CH3CH(CH3)OH adsorbed on the Mo(110) surface precovered with 5.3 × 10^14 Br atoms/cm², A = 1.12 nm² by rev-vdW-DF2 (remark: the layer rearranges into a higher form than its reference, and a lower one may exist) -> shortest bond from adsorbate O to surface Mo 2.24 Å, C-C bond length within the adsorbate 1.52 Å, C-O bond length within the adsorbate 1.47 Å